Simulation summary

The reaction H* + H* → H2(g) (recombinative desorption) at facing atoms of two dimer rows (Ge-H and Ge-H) on Ge(001)-2x1:H (surface supercell of 2.56 nm²) was studied in r2SCAN+rVV10, where its transition-state interatomic distance of the H–H bond made in the reaction equals 1.09 Å, its R(Ge-H) in the transition-state geometry, shorter of the two bonds broken equals 1.91 Å, its TS bond length of the longer of the two Ge–H bonds that are cleaved equals 1.91 Å and its lower bound on the imaginary frequency of the transition state equals 1229 cm-1.

The reaction O-H* + SiH3Me → O-SiH2Me* + H2 (first ligand exchange) on low-cristobalite SiO2(101) carrying 4.9 single (Q³) SiOH groups per 100 Å² (simulation cell of area 1.63 nm²) was studied in r2SCAN+rVV10, where its H···H distance at the TS (bond formation) equals 1.20 Å, its TS bond length of the new Si-O bond equals 1.87 Å, its TS bond length of the scissile O-H bond equals 1.10 Å, its TS bond length of the scissile Si-H bond equals 1.68 Å and its lower bound on the imaginary frequency of the transition state equals 1025 cm-1.